{"formula": "orthorhombic Li13Cu4Cl9", "sg": "Cmmm", "case": "wavelength: 729, thickness: 10", "xc": "r2SCAN", "contrast of the reflectance between polarisations at 729 nm [points]": 53}